- La4O in R-3m, N_O, 1 in every 7 substituted: DFT-HSE06 average DOS within approximately ±0.4 eV of the Fermi level 0.855 states/eV per atom
- S10Ta2W3 in P1, Se_S (site 10 of 10), 1 in every 20 substituted: r2SCAN+D3(BJ) average DOS within approximately ±0.4 eV of the Fermi level 0.303 states/eV per atom
- HfSe6TaTi in P3m1, V_Se (q = 0) (site 2 of 6), supercell size: 36 atoms: HSE06+D3(BJ) average DOS within approximately ±0.4 eV of the Fermi level 0.310 states/eV per atom
- Ge5Sn in P2_1/m: vdW-DF2 average DOS within approximately ±0.4 eV of the Fermi level 0.071 states/eV per atom
- B2CoIrSc in I-4m2: HSE12s average DOS within approximately ±0.4 eV of the Fermi level 0.313 states/eV per atom
- AuLa2Rh2 in P2/m: r2SCAN-L average DOS within approximately ±0.4 eV of the Fermi level 0.628 states/eV per atom
- D022 tantalum trialuminide, Au_Al (site 1 of 2), 1 in every 27 substituted: r2SCAN+SOC average DOS within approximately ±0.4 eV of the Fermi level 0.229 states/eV per atom
- Nb14WFe in P4/mmm, neutral Nb vacancy (site 1 of 5), 32-atom cell: DFT-r2SCAN average DOS within approximately ±0.4 eV of the Fermi level 1.115 states/eV per atom
- platinum ditelluride in P-3m1, Sb_Te, 1 in every 18 substituted: PBEsol+SOC average DOS within approximately ±0.4 eV of the Fermi level 0.399 states/eV per atom
- Cu6NiZn in P4/mmm: HSEsol average DOS within approximately ±0.4 eV of the Fermi level 0.255 states/eV per atom
- CGaNbTi in P-6m2, Ti_Nb (q = 0), supercell size: 32 atoms: optB88-vdW average DOS within approximately ±0.4 eV of the Fermi level 0.341 states/eV per atom
- ordered In0.75Al0.25P in R-3m, Al_i (q = 0), supercell size: 32 atoms: DFT-HSE06 average DOS within approximately ±0.4 eV of the Fermi level 0.215 states/eV per atom